With r2SCAN, we obtain for CaZn2Sn2 [P21/m] a nearest neighbours (Zn–Sn) of 2.58 Å and a nearest neighbours (Ca–Zn) of 3.35 Å.

With r2SCAN, we obtain for monoclinic Ba2Mg3H10 [C2/m] a nearest neighbours (Mg–H) of 1.89 Å and a nearest neighbours (Ba–H) of 2.62 Å.